Calculated properties

Task: estimate the optB88-vdW//r2SCAN+rVV10 result for trimethylaluminium adsorbed on a full inhibitor layer of bis(dimethylamino)dimethylsilane (bound by SiMe2(NMe2)2 → SiC4H12N* + C2H6N*; 1.3 per nm²), less one molecule per cell, on pristine W(110) (1.48 nm² surface unit cell) (remark: not checked against measurements).
Answer: non-dissociative adsorption energy (negative if bound) -1.88 eV

Q: What does rev-vdW-DF2//r2SCAN+rVV10 give for AlCl3 adsorbed on a full inhibitor layer of (dimethylamino)trimethylsilane (bound by SiMe3(NMe2) + H* → SiC3H9* + C2H7N; 2.8 per nm²), less one molecule per cell, on a-SiO2 slab with 4.1 surface OH per nm² (1.45 nm² surface unit cell) (remark: not checked against measurements; one patch of a glass that a learned potential made; the slab has a lower form)?
A: The non-dissociative adsorption energy (negative if bound) is -1.29 eV.

Task: estimate the rev-vdW-DF2//r2SCAN+rVV10 result for bis(ethylcyclopentadienyl)ruthenium adsorbed on a full inhibitor layer of hexanethiol (bound by HexSH → C6H13S* + ½ H2; 5.7 per nm²) on pristine Ru(0001) (1.57 nm² surface unit cell) (remark: not checked against measurements).
Answer: non-dissociative adsorption energy (negative if bound) -0.35 eV

Task: estimate the HSE06-D3(BJ)//r2SCAN+rVV10 result for bis(tert-butylimido)bis(dimethylamido)molybdenum adsorbed on amorphous Al2O3 with 7.2 OH per nm² (2.22 nm² cell) (remark: not checked against measurements; includes a surface proton's move; one patch of a glass that a learned potential made; the slab has a lower form).
Answer: non-dissociative adsorption energy (negative if bound) -1.75 eV

Task: estimate the ωB97M-V//r2SCAN+rVV10 result for tetrakis(dimethylamido)titanium adsorbed on a-HfO2 slab with 6.7 surface OH per nm² (1.19 nm² surface unit cell) (remark: not checked against measurements; includes a rearrangement of the surface; one patch of a glass that a learned potential made).
Answer: non-dissociative adsorption energy (negative if bound) -1.70 eV

Q: What does r2SCAN+rVV10 give for HfCl4 adsorbed on a full inhibitor layer of hexafluoroacetylacetone (enol) (bound by Hhfac + NH2* → C5HO2F6* + NH3; 1.7 per nm²), less one molecule per cell, on a-Si3N4 with 4.3 NH2/nm² and 4.3 NH/nm² (1.16 nm² surface unit cell) (remark: not checked against measurements; one patch of a glass that a learned potential made; the slab has a lower form)?
A: The non-dissociative adsorption energy (negative if bound) is -1.86 eV.

Q: What does rev-vdW-DF2//r2SCAN+rVV10 give for bis(cyclopentadienyl)dihydridomolybdenum adsorbed on a full inhibitor layer of acetic acid (bound by AcOH → C2H3O* + O* + ½ H2; 3.9 per nm²), less one molecule per cell, on pristine Mo(110) (1.54 nm² surface unit cell) (remark: not checked against measurements)?
A: The non-dissociative adsorption energy (negative if bound) is -0.99 eV.

Task: estimate the optB88-vdW//r2SCAN+rVV10 result for (dimethylamino)trimethylsilane adsorbed on (2×1)-reconstructed Si(100) with each dimer capped by one OH and one H (OH groups all on the same side of the row) (1.18 nm² surface unit cell) (remark: not checked against measurements).
Answer: non-dissociative adsorption energy (negative if bound) -0.96 eV

Q: What does r2SCAN+rVV10 give for (dimethylamino)trimethylsilane adsorbed on (0001) surface of cobalt with all fcc hollow sites occupied by hydrogen atoms (0.84 nm² surface unit cell) (remark: not checked against measurements)?
A: The non-dissociative adsorption energy (negative if bound) is -0.64 eV.

Task: estimate the RPBE//r2SCAN+rVV10 result for RuO4 adsorbed on pristine Pt(111) (1.07 nm² surface unit cell) (remark: not checked against measurements; a structure isn't fully relaxed; its electronic state is in doubt).
Answer: non-dissociative adsorption energy (negative if bound) -0.49 eV

Q: What does rev-vdW-DF2//r2SCAN+rVV10 give for tetrakis(dimethylamido)molybdenum adsorbed on a full inhibitor layer of butanethiol (bound by BuSH → C4H9S* + ½ H2; 5.6 per nm²) on clean TiN(100) (1.78 nm² surface unit cell) (remark: not checked against measurements; the reference layer relaxed to a lower form)?
A: The non-dissociative adsorption energy (negative if bound) is -0.56 eV.

Task: estimate the r2SCAN+rVV10 result for butanoic acid adsorbed on pristine Cu(111) (0.88 nm² surface unit cell).
Answer: non-dissociative adsorption energy (negative if bound) -0.82 eV